Crystal; Symmetry; System; Theory; Remark; Result
orthorhombic Sc2Ge; #62; -; r2SCAN meta-GGA; -; volume per atom 20 Å³/atom
monoclinic Ca2Rh2Sb; #15; -; r2SCAN+rVV10; -; enthalpy of formation -0.7 eV/atom
trigonal BiGeTe3; #162; v_{Te}[0]; r2SCAN+D4; -; ΔM_tot per vacancy 0.00 μ_B
Nb2AuAl3; P63/mmc; (11-20) surface; r2SCAN meta-GGA; -; electron work function 4.5 eV
tetragonal Pb18TiGeO22; #79; -; HSE06+D3; -; "calculated band gap in the presence of spin-orbit coupling 2.46 eV; ρ_calc 9.41 g/cm³; energy relative to competing phases 59 meV per atom"
tetragonal Ba3VO5; #140; -; r2SCAN+U; -; "ρ_calc 5.74 g/cm³; energy relative to competing phases -7 meV per atom"
cubic Gd3InO6; #206; -; r2SCAN meta-GGA; -; "ρ_calc 7.50 g/cm³; energy relative to competing phases 43 meV per atom; cohesive energy per atom 6.36 eV/atom"
monoclinic PrNi3Ge2; #12; -; r2SCAN meta-GGA; "4f moments left out; the magnetic order is undecided"; magnetic moment 0.1 μB/atom